| Crystal | Symmetry | Case | Theory | Result |
|---|---|---|---|---|
| Co₃Pt₂Cu₃ | P-4m2 | +0.75% [001] uniaxial strain | DFT (PBEsol) | average volume per atom 12.1 Å3/atom |
| ordered MoSe₁.₅Te₀.₅ | P3m1 | -1% [11-20] uniaxial strain | DFT-LDA | average volume per atom 20.4 Å3/atom |
| Ge₂TiSnO₆ | R3m | - | hybrid DFT (HSE06) | calculated smallest direct gap 2.926 eV |
| MnFe3 | P4/mmm | - | MEAM (force field) | average volume per atom 11.9 Å3/atom |